Task: estimate the transition-state theory on rev-vdW-DF2//r2SCAN+rVV10 result for Si2H6 adsorbed on Si(100)-(2×1):Cl with one Cl per dimer atom (surface cell area 1.18 nm², p = 10 Pa) (remark: not checked against measurements; a lower, reacted state exists).
Answer: log₁₀ of the equilibrium fractional surface coverage of the undissociated molecule at 250 °C, reactions excluded -9.2

Task: estimate the ωB97M(2)//PBE0-D3(BJ) result for the gas-phase reaction TaF2(OH)3 → TaF(OH)3 + F.
Answer: ΔH_diss(298 K) of the bond 593.2 kJ mol⁻¹

Q: What does rev-vdW-DF2//r2SCAN+rVV10 give for the etch step *NbBr + *Br → NbBr2(g) (the Nb is an adatom, and takes Br from the terrace) on Nb(110) with 0.8 Br/nm² on the terrace (surface unit cell of 1.23 nm²) (remark: not checked against measurements; its electronic state is in doubt)?
A: The activation barrier is 0.31 eV.

Task: estimate the r2SCAN+rVV10 result for a free-standing (001) film of 8 cation layers cut from polar orthorhombic (Pca21) HfO2 (polar axis c, in-plane lattice relaxed, with areas as cut, bare, faces named by its polarization as cut) (remark: this method missed its lab check; the film left that phase as it relaxed, and what it became depends on the search).
Answer: Δd_7,8/d_bulk (cation layers counted from the positive-polarization face) 3.8 %

Q: What does r2SCAN+rVV10//rev-vdW-DF2 give for the surface reaction SiI* + H* → HI* + Si* on the Co/Si-terminated CoSi(100) surface (remark: the same calculation in rev-vdW-DF2 missed its lab check; the saddle is mainly another motion than the bond's breaking; the slab's lower magnetic state isn't used; the top lies below the separated reactants or products)?
A: The activation energy relative to the separately adsorbed reactants is 1.20 eV.

Q: What does r2SCAN-D4/SMD//B3LYP-D4 give for the reaction HF + Si(OH)3(OB(OH)2) → BF(OH)2 + Si(OH)4 in aqueous solution (1 M undissociated species in pure water, implicit solvent only) (remark: ωB97M-V favors borates' fluorination far too much, to judge by measurements; the continuum hydrates HF too weakly)?
A: The free-energy change ΔG from reactants to products at 25 °C is -27.4 kJ mol⁻¹.

Task: estimate the optB88-vdW//r2SCAN+rVV10 result for the reaction [CH3S]* + Mo(CO)6 → [CH3S]Mo(CO)5* + CO at a full inhibitor layer of methanethiol (bound by MeSH → CH3S* + ½ H2; 8.1 per nm²) on clean W(110) surface (1.48 nm² surface unit cell) (remark: not checked against measurements; a higher saddle may lie on the way; from a constrained structure, not a true saddle).
Answer: apparent activation energy relative to the separated reactants 2.53 eV and Ea from the adsorbed state 3.05 eV

Task: estimate the r2SCAN+rVV10 result for a metal-ferroelectric-metal stack of (001)-oriented P4mm KNbO3 and Ag(001) electrodes at zero bias (17 cation planes thick, ending in KO, fcc Ag strained to fit the film, abrupt single-domain model, planes counted from the interface that the polarization points away from) (remark: not checked against measurements).
Answer: out-of-plane polar displacement of cations relative to anions in cation layer 7 0.04 Å, out-of-plane polar displacement of cations relative to anions in cation layer 8 0.09 Å, out-of-plane polar displacement of cations relative to anions in cation layer 9 0.04 Å, out-of-plane polar displacement of cations relative to anions in cation layer 10 0.09 Å, out-of-plane polar displacement of cations relative to anions in cation layer 11 0.04 Å and out-of-plane polar displacement of cations relative to anions in cation layer 12 0.09 Å

Q: What does r2SCAN give for an O atom (bonded to 4 In at 2.07 to 2.41 Å) in non-crystalline InGaZnO4 formed by cooling at 270 kelvin per picosecond (pristine structure from quench run 7) (remark: such values missed their lab check; a learned potential made the glass)?
A: The C_Q (e²qQ/h) of ¹⁷O is -3.07 MHz and the quadrupolar asymmetry is 0.37.

Q: What does r2SCAN-D4/SMD//B3LYP-D4 with no outer waters give for the aqueous conversion of [Bi(C3H4N2)(OH)(H2O)5]²⁺ (distorted pentagonal bipyramidal, singlet, ligand bound by 1 ring N, protonated at ring N) to [Bi(C3H4N2)(OH)(H2O)4]²⁺ (pentagonal pyramidal, singlet, ligand bound by 1 ring N, protonated at ring N) (balanced by liquid water; ligand, in any protonation state: imidazole) (remark: not checked against measurements)?
A: The ΔG°(25 °C) is -8.0 kJ mol⁻¹.

Task: estimate the RPBE on rescaled r2SCAN geometries result for a freestanding 1.14-nm-thick (112)-oriented thin film of titanium trialuminide (Al3Ti) in I4/mmm (D022 structure, 5 atomic layers, 300 K, current along [1-10]) (remark: not checked against measurements; functionals differ widely on its moments).
Answer: ballistic electrical conductance per unit width with a rigid -0.2 eV shift of the Fermi level 6.70 G₀/nm, ballistic electrical conductance per unit width with a rigid -0.1 eV shift of the Fermi level 5.46 G₀/nm, ballistic electrical conductance per unit width with a rigid +0.1 eV shift of the Fermi level 4.96 G₀/nm and ballistic electrical conductance per unit width with a rigid +0.2 eV shift of the Fermi level 5.00 G₀/nm

Q: What does optB88-vdW//rev-vdW-DF2 give for the MoOCl4 adsorbate on a tetragonal MoSi2(112) slab with Si termination and a pre-existing Si adlayer of 16.9 atoms/nm² (1.24 nm² surface supercell) (remark: the same calculation in rev-vdW-DF2 missed its lab check on clean surfaces; the surface itself rearranges; the layer rearranges into a lower form than its reference; the layer has a lower arrangement that the search missed)?
A: The E_ads (negative if bound) is -2.89 eV.

Task: estimate the transition-state theory on r2SCAN+rVV10 result for the reaction MoCl5 → MoCl4* + Cl* at a full inhibitor layer of hexafluoroacetylacetone (enol) (bound by Hhfac + OH* → C5HO2F6* + H2O; 2.7 per nm²), less one molecule per cell, on a-Al2O3 (7.2 OH/nm²) (surface cell area 1.11 nm², p = 10 Pa) (remark: not checked against measurements; in the adsorbed product the ligand only bridges to the surface; one patch of a glass that a learned potential made; the product can fall back, so it assumes a further step that takes 1 s; the slab has a lower form; with estimated vibrations).
Answer: log10(r_net / s⁻¹) per site at 250 °C, competing reactions neglected -9.9, log10(r_net / s⁻¹) per site at 400 °C, competing reactions neglected -10.8 and log10(r_net / s⁻¹) per site at 550 °C, competing reactions neglected -11.3

Q: What does r2SCAN give for Y-doped tetragonal (P42/nmc) HfO2 with Y on 12.5% of cation sites and compensating vacancies on 3.12% of O sites (Hf28Y4O62 SQS supercell, one configuration, matched to the polar phase's (001) plane at 0% biaxial strain, own lowest-energy orientation) (remark: the same calculation in r2SCAN+rVV10 missed its lab check; the tetragonal cell is distorted, and is tetragonal only on average)?
A: The mean static k value at fixed strain is 31.0, the ε⊥ at constant strain (4-fold axis in-plane) is 40.7, the lowest principal clamped static permittivity ε^S is 20.2, the intermediate principal component of the static permittivity tensor (clamped) is 31.9 and the largest principal static dielectric constant at fixed strain is 40.8.

Q: What does r2SCAN give for the W-F pair (W on Cu's site and F on Cu's site) in Cu in Fm-3m (108-site supercell, 2.07 Å apart, on lattice sites 2.53 Å apart, sharing 4 host neighbours)?
A: The minimum F-Cu distance is 2.46 Å and the offset Δr(F) from the lattice site is 0.35 Å.

Q: What does ωB97M-V//ωB97X-D3(BJ) give for the metathesis reaction MoO2Br2 + Al(CH3)3 → MoO2(CH3)Br + Al(CH3)2Br in the gas phase (remark: not checked against measurements)?
A: The enthalpy of reaction at 298 K is -50.5 kJ mol⁻¹, the Gibbs free energy change for the reaction at 100 °C and 1 bar is -55.3 kJ mol⁻¹, the Gibbs free energy change for the reaction at 200 °C and 1 bar is -57.0 kJ mol⁻¹, the Gibbs free energy change for the reaction at 300 °C and 1 bar is -58.8 kJ mol⁻¹ and the Gibbs free energy change for the reaction at 400 °C and 1 bar is -60.7 kJ mol⁻¹.

Q: What does CCSD(T)//ωB97X-D3(BJ) give for cleavage of the TiF2–OH bond in gas-phase TiF2(OH) (remark: not checked against measurements)?
A: The bond dissociation energy at 0 K is 5.36 eV.

Task: estimate the transition-state theory on r2SCAN+rVV10 result for HfCl4 adsorbed on a full inhibitor layer of bis(dimethylamino)dimethylsilane (bound by SiMe2(NMe2)2 + H* → SiC4H12N* + C2H7N; 2.0 per nm²), less one molecule per cell, on amorphous TiO2 with 4.1 OH per nm² (1.46 nm² cell, gas at 10 Pa) (remark: not checked against measurements; one patch of a glass that a learned potential made; with estimated vibrations).
Answer: log₁₀ of the equilibrium fractional surface coverage of the undissociated molecule at 250 °C, reactions excluded 0.0

Task: estimate the r2SCAN ΔSCF on r2SCAN+rVV10 geometries result for an N atom (bonded to 2 H, and to 2 Ru of the surface) of intact adsorbed NH2 on clean (110)-oriented RuAl surface (adsorbed at an areal density of 1.00/nm²) (remark: not checked against measurements).
Answer: work-function-corrected N 1s binding energy shift vs. N with 3 bonded H neighbours in NH3 vapour (Φ of the adsorbate-free surface added) -2.40 eV, N 1s binding-energy shift excluding final-state relaxation, with the pre-adsorption surface work function added (reference: N bonded to 3 H in gas-phase NH3) 2.17 eV and screening contribution to the N 1s binding energy shift with respect to N bound to 3 H in gaseous NH3, with the work function of the adsorbate-free surface added -4.57 eV

Task: estimate the PBEsol (partly with r2SCAN force constants) + T-matrix and Boltzmann transport result for a substitutional Cd impurity (Cd_C) in carbon (C) in Fd-3m (1E20 defects/cc, defect charge -2, free-carrier scattering off) (remark: the same calculation in r2SCAN missed its lab check on dopants that give free carriers; from a small supercell, whose images affect the defect strongly).
Answer: lattice contribution to thermal conductivity at 300 K including boundary scattering with Lb = 20 nm 62.5 W/mK, lattice contribution to thermal conductivity at 300 K including boundary scattering with Lb = 100 nm 164 W/mK and lattice contribution to thermal conductivity at 300 K including boundary scattering with Lb = 1000 nm 293 W/mK

Task: estimate the r2SCAN result for AuCd-type MoPt (remark: not checked against measurements).
Answer: combined area of the spin-up and spin-down Fermi surfaces 30.9 Å⁻², average carrier speed at the Fermi level 5.51 ×10⁵ m/s and DOS at EF 0.681 states/(eV atom)

Task: estimate the ωB97M-V//ωB97X-D3(BJ) result for the gas-phase dissociation Mo(NtBu)2(OH) → Mo(NtBu)2 + OH (remark: not checked against measurements; a ground state's spin is unsure).
Answer: bond dissociation energy at 0 K 4.83 eV

Task: estimate the r2SCAN result for a Zn atom (bonded to 4 O; 3.73 Å from the defect) at an O vacancy holding one H (charge -1; as H on metal; the missing O was bonded to 2 Ga and 1 Zn; nearest metals Zn at 1.2 Å, Ga at 1.8 Å, Ga at 2.2 Å, Zn at 3.1 Å and Zn at 3.6 Å) in a-In–Ga–Zn–O with cation ratio In:Ga:Zn = 1:3:2 (remark: not checked against measurements; a learned potential made the glass; metals trap two of the electrons, and in HSE06 such forms are almost never as stable as charge +1; includes a lasting rearrangement of the glass; without the cell's charged background, about 0.2 eV higher per unit of positive charge; with the core hole its sign may differ).
Answer: Zn 1s XPS binding energy shift (initial-state approximation) referenced to the mean of all Zn sites in the defect-free film 0.20 eV and Zn 1s binding energy shift without final-state effects, relative to the same atom in the absence of the defect 0.26 eV

Q: What does rev-vdW-DF2 give for the reaction Mo(C6H6)2* + O* → Mo(cyclo[CCHCHCHCHCH])(C6H6)* + OH* on Mo(321) (remark: this method puts whole depositions too far uphill)?
A: The energy change of the surface reaction, each species adsorbed on its own is -0.42 eV.

Task: estimate the PBE0-D3(BJ)//ωB97X-D3(BJ) result for dissociative electron ionisation of an isolated ZrF2(OH) molecule giving neutral ZrF(OH), F⁺ and 2 outgoing electrons (remark: not checked against measurements; a ground state's spin is unsure).
Answer: minimum energy thermochemically required for the reaction at 0 K 24.23 eV

Task: estimate the PBEsol ΔSCF on r2SCAN+rVV10 geometries result for a C atom (in a molecule with no bond to the surface; bonded to H and 2 C; one of 4 alike) of intact adsorbed benzotriazole on a-SiO2 (4.1 OH/nm²) (adsorbed at an areal density of 0.69/nm²) (remark: not checked against measurements; one small patch, and a learned potential made the glass; the surface is metastable, as it has a lower form).
Answer: core-level C 1s binding-energy shift (relative to C bonded to H and 2 C in gaseous benzotriazole, 1.38 and 1.41 Å from its heavy neighbours) -0.63 eV

Q: What does harmonic transition-state theory on optB88-vdW//rev-vdW-DF2 give for the reaction Mo(NH)Cl2* + H* → Mo(NH)Cl* + HCl* on Mo/N-terminated β-Mo2N(001) (remark: the same calculation in rev-vdW-DF2 missed its lab check on barriers; the saddle is only one stage's, and another may be higher; DFT didn't follow the whole path)?
A: The lg(kf/s⁻¹) at 200 °C, site-normalised, unit coverages is -12.8, the lg(kf/s⁻¹) at 300 °C, site-normalised, unit coverages is -8.3, the lg(kf/s⁻¹) at 400 °C, site-normalised, unit coverages is -5.1 and the log10 of the reverse rate constant in s⁻¹ at 300 °C, per site at unit coverages is 4.9.

Task: estimate the transition-state theory on ωB97M-V//r2SCAN+rVV10 result for Mo(CO)6 adsorbed on a full inhibitor layer of butanal (bound by butanal → C4H8O*; 0.9 per nm²) on amorphous Si3N4, surface groups: 4.3 NH2/nm² + 4.3 NH/nm² (1.16 nm² surface unit cell) (remark: not checked against measurements; one patch of a glass that a learned potential made; the slab has a lower form; with estimated vibrations).
Answer: Arrhenius activation energy Ea,des for desorption of the intact molecule, T = 250 °C 0.55 eV, log10(k_des/s⁻¹) for molecular desorption at 150 °C 9.9, log10(k_des/s⁻¹) for molecular desorption at 250 °C 11.1 and log10(k_des/s⁻¹) for molecular desorption at 350 °C 12.0

Task: estimate the RPBE//rev-vdW-DF2 result for the dissociation of adsorbed Al(CH3)F into adsorbed Al(CH3) and F on Ru(0001) (remark: this method puts whole depositions too far uphill).
Answer: energy change of the surface reaction, each species adsorbed on its own 0.80 eV

Q: What does PBE0-D3(BJ)//ωB97X-D3(BJ) give for the formation of the CH2OH⁺/C2F5⁻ ion pair in electron collisions with free C2F5CH2OH molecules (parent molecule: 2,2,3,3,3-pentafluoro-1-propanol) (remark: not checked against measurements)?
A: The minimum energy thermochemically required for the reaction at 0 K is 9.74 eV.

Task: estimate the rev-vdW-DF2 result for Hf(cyclo[CCHCHCHCH])Cl3 adsorbed on Si-terminated HfSi(210) (axes b < c < a).
Answer: Hf–C bond length in the adsorbate 2.62 Å, maximum C-C bond length within the adsorbate 1.46 Å and longest Hf-Cl bond length in the adsorbate 2.49 Å

Q: What does r2SCAN+rVV10 give for polar orthorhombic (Pca21) HfO2 with Dy on 18.8% of the cation sites and compensating vacancies on 4.69% of the O sites (stress-free, one quasi-random Hf26Dy6O61 cell, single domain, axis 1 the long one and 3 along the polarization as counted from fluorite) (remark: not checked against measurements; the polar phase is strongly distorted)?
A: The elastic stiffness constant C11 is 356 GPa, the elastic stiffness constant C22 is 405 GPa, the elastic stiffness constant C33 is 403 GPa, the elastic stiffness constant C23 is 138 GPa, the elastic stiffness constant C13 is 121 GPa and the elastic stiffness constant C12 is 132 GPa.